Mg3ZnO4 (P3m1), (11-20) surface, 6.6 Å film / DFT-PBE / electron affinity: 3.16 eV
AsGaILi (R3m), (11-20) face, 10.4 Å slab / DFT (r2SCAN) / electron affinity: 3.90 eV
HfPtSSe3 (Pm), ultrathin sheet, 2-layer / PBE+D3(BJ) (remark: doubtful) / electron affinity: 4.72 eV
epsilon-gallium telluride, ultrathin sheet, layer count 1 / optB86b-vdW / electron affinity: 3.92 eV
AuGaSTe (R3m), (11-20) face, 8.5 Å slab / DFT-PBE / electron affinity: 4.15 eV
WSeTe (P-3m1), sheet, 2 layers / rev-vdW-DF2 (remark: doubtful) / electron affinity: 4.64 eV
MgO, (10-10) film, about 12 Å thick, with Zn for the outermost Mg / DFT-PBEsol / electron affinity: 3.69 eV
NaCl (sodium chloride), (001) surface slab, approximately 14 Å thick, with Li on the outermost Na sites / DFT (LDA) / electron affinity: 2.14 eV
rock-salt AgCl (Fm-3m), (110) surface, 15.4 Å film / r2SCAN+rVV10 / electron affinity: 4.33 eV; vs measured: AgCl (Fm-3m): electron affinity 3 eV
ordered ZnSe0.4Te0.6 (R3m), (11-20) face, 8.5 Å slab / DFT-PBE / electron affinity: 3.72 eV
CuPt-ordered In0.5Ga0.5As, (11-20) face, 4.2 Å slab / PBEsol+D3 / electron affinity: 3.74 eV
ferroelectric lithium tantalate (R3c), (11-20) face, 10.4 Å slab / DFT-PBE / electron affinity: 3.19 eV